Simulation summary

Crystal, Space group, System, Functional, Energy of substitution [eV]
Pb3CdTe4, "R-3m, no. 166", "In incorporated on the Cd sublattice (In_Cd), 1 of 4 replaced", DFT-PBEsol, 0.18